- cyclo[C(C)CCHCHCHCH] adsorbed on Mo(110) precovered with 10.7 O per nm², slab area 1.12 × 10⁻¹⁴ cm² per cell: optB88-vdW//rev-vdW-DF2 (remark: the same calculation in rev-vdW-DF2 missed its lab check on clean surfaces; the layer has a lower arrangement that the search missed) formation energy (reference species: CH4(g), H2(g)) 7.35 eV, adsorption energy difference from the bare surface (positive if weaker) 1.19 eV
- interstitial O in amorphous In-Ga-Zn oxide (In:Ga:Zn = 3:1:2), at a site where it rests at charge 0 as a peroxide ion, with O bonded to Zn at 2.16 Å, In at 2.21 Å, In at 2.40 Å, and O bonded to In at 2.12 Å, In at 2.25 Å, Fermi level at the conduction band minimum, against ½O2: DD-PBE0 (remark: a learned potential made the glass; not checked against measurements, and a related check on crystals missed; one site in one model) energy of formation for charge state 0 0.64 eV
- Ga on Al's site near the interface of amorphous Al2O3 on amorphous InGaZn4O7, 2.0 Å into the amorphous Al2O3 from interface 1, at a site bonded to 4 O, Fermi level at the VBM of amorphous InGaZn4O7, against α-Ga and fcc Al: r²SCAN (remark: one site in one model; not checked against measurements) formation energy for a defect charge of 0 2.94 eV
- self-localized holes in the peroxide configuration (q = +2) in an amorphous In-Zn-O network with 2 In to every 1 Zn, on atoms within a few Å of an O site at the top of the valence band, originally bonded to Zn at 1.89 Å, In at 2.05 Å, Zn at 2.10 Å, In at 2.19 Å, Fermi level at the conduction band minimum, against the perfect film: HSE06 (relaxed in HSE06) (remark: a learned potential made the glass; not checked against measurements, and a related check on crystals missed; one site in one model; includes a lasting rearrangement of the glass) energy of formation for charge state +2 2.39 eV
- B_ad on Ir(211): optB88-vdW//rev-vdW-DF2 (remark: the same calculation in rev-vdW-DF2 missed its lab check) formation energy (reference species: BH3(g), H2(g)) -1.98 eV
- an O vacancy near the interface of SiO2 on the polar faces of GaN, 4.4 Å into the amorphous SiO2 from interface 1, the Ga face, (0001), of GaN against SiO2, at a site bonded to 2 Si, Fermi level at the VBM of GaN, against O2 molecules: r²SCAN (remark: one site in one model; not checked against measurements) formation energy for a defect charge of 0 5.85 eV
- CoH(PF2)(PF3)2* on Al/Co-terminated CoAl(110): RPBE//rev-vdW-DF2 (remark: the same calculation in rev-vdW-DF2 missed its lab check; the program warned about an electronic state; some starts fell apart, so it may be short-lived) ΔEf [Co(s), HF(g), PH3(g), H2(g) reference] -5.21 eV
- SiFN(CH3)2(ads) on IrSi(011) (b < a < c setting) with outermost Si layer: r²SCAN+rVV10//rev-vdW-DF2 (remark: the same calculation in rev-vdW-DF2 missed its lab check) formation energy with respect to gaseous CH4, NH3, SiH4, HF and H2 -2.27 eV
- cyclic CH2CHCHCHCHCH adsorbed on the Rh(211) surface: r²SCAN+rVV10//rev-vdW-DF2 (remark: the same calculation in rev-vdW-DF2 missed its lab check; the slab's lower magnetic state isn't used) formation energy (reference species: CH4(g), H2(g)) 4.35 eV
- Ru(CH2CHCHCH2)(CO)/Ru(0001) adsorption system: rev-vdW-DF2 (remark: this method missed its lab check) ΔEf [Ru(s), CH4(g), H2O(g), H2(g) reference] 4.37 eV
- N dopant at the O site of amorphous In-Zn-O with cation ratio In:Zn = 1:3, site: O, original coordination: 2 Zn (1.99, 2.02 Å) + 2 In (2.13, 2.30 Å), Fermi level: CBM, reference states: ½N2 and ½O2: DD-PBE0 (remark: a learned potential made the glass; not checked against measurements, and a related check on crystals missed; one site in one model) energy of formation for charge state +1 6.31 eV, energy of formation for charge state -1 3.38 eV
- CHC(C)O/Cu(111) adsorption system: rev-vdW-DF2 (remark: this method missed its lab check) ΔE_form with CH4, H2O and H2 gases as the energy reference 6.98 eV
- an interstitial O2 molecule in amorphous InGaZnO4 of low density (5.24 g/cm³), at a site beside a void where it rests at charge 0 as a triplet O2 molecule, with O bonded to no metal, and O bonded to no metal, Fermi level at the conduction band minimum, against O2 gas: r²SCAN (remark: a learned potential made the glass; not checked against measurements, and a related check on crystals missed; without dispersion; one site in one model; includes a lasting rearrangement of the glass) energy of formation for charge state -1 -0.48 eV, energy of formation for charge state -2 -1.22 eV
- adsorbed CH2CHCHC on the Al-terminated γ-TiAl(110) surface: r²SCAN+rVV10//rev-vdW-DF2 (remark: the same calculation in rev-vdW-DF2 missed its lab check; the slab's lower magnetic state isn't used) formation energy (reference species: CH4(g), H2(g)) 4.45 eV
- CH2CH* on Ni/Si-terminated NiSi(111): r²SCAN+rVV10//rev-vdW-DF2 (remark: the same calculation in rev-vdW-DF2 missed its lab check) formation energy (reference species: CH4(g), H2(g)) 0.84 eV
- Mo(HN(CH3)2)(N(CH3)2)2(NH) adsorbed on Mo/N-terminated β-Mo2N(001): rev-vdW-DF2 (remark: this method missed its lab check) ΔEf [Mo(s), CH4(g), NH3(g), H2(g) reference] 2.19 eV
- TiF2 adsorbed on Si-terminated C49-TiSi2(021) (axes a < c < b): optB88-vdW//rev-vdW-DF2 (remark: the same calculation in rev-vdW-DF2 missed its lab check; the surface itself rearranges) reaction energy of formation from solid titanium, gaseous HF and gaseous H2 -4.20 eV
- V_O defect in the interface region of a-Al2O3 on a-InGa3Zn2O8, 0.3 Å deep in a-InGa3Zn2O8 from interface 1, bonded to 1 Al, 1 Ga and 1 Zn, for EF at the valence band edge of a-InGa3Zn2O8 and O2 molecules as the reservoir: HISS (remark: one site in one model; includes a wider rearrangement of the stack; not converged with the cell's size; a lower structure may be missing; not checked against measurements) formation energy for a defect charge of +2 -3.52 eV
- Si-terminated MoSi2(10-11) slab (hexagonal bulk structure) with SiBr2Cl adsorbed: rev-vdW-DF2 (remark: this method missed its lab check; the surface itself rearranges) formation energy referenced to gas-phase HCl, SiH4, HBr and H2 -3.15 eV
- CH2CHCHC on Al-terminated θ-CuAl2(001): optB88-vdW//rev-vdW-DF2 (remark: the same calculation in rev-vdW-DF2 missed its lab check) formation energy (reference species: CH4(g), H2(g)) 3.78 eV
- CH2C(C)CH adsorbed on Al-terminated RuAl(100) precovered with 1.9 tmm per nm², 1.07 nm² cell, tmm: trimethylenemethane: r²SCAN+rVV10//rev-vdW-DF2 (remark: the same calculation in rev-vdW-DF2 missed its lab check on clean surfaces) formation energy (reference species: CH4(g), H2(g)) 6.63 eV, adsorption energy difference from the bare surface (positive if weaker) -0.05 eV
- cyclo-CH(Si)CHCHCHCH adsorption structure on Ti5Si3(0001) with Si/Ti surface termination: optB88-vdW//rev-vdW-DF2 (remark: the same calculation in rev-vdW-DF2 missed its lab check; the program warned about an electronic state; some starts fell apart, so it may be short-lived) ΔE_form with SiH4, CH4 and H2 gases as the energy reference 4.63 eV
- N on O's site in amorphous In-Ga-Zn oxide (In:Ga:Zn = 5:1:6), at an O site originally bonded to Zn at 1.94 Å, Zn at 1.97 Å, Zn at 2.03 Å, In at 2.10 Å, Fermi level at the conduction band minimum, against ½N2 and ½O2: r²SCAN (remark: a learned potential made the glass; not checked against measurements, and a related check on crystals missed; a single hole may be bound too weakly; one site in one model) energy of formation for charge state 0 4.79 eV
- SiHN(CH3)2 adsorbed on the Si-terminated Mo3Si(110) surface: optB88-vdW//rev-vdW-DF2 (remark: the same calculation in rev-vdW-DF2 missed its lab check; some starts fell apart, so it may be short-lived) formation energy referenced to gas-phase CH4, NH3, SiH4 and H2 0.15 eV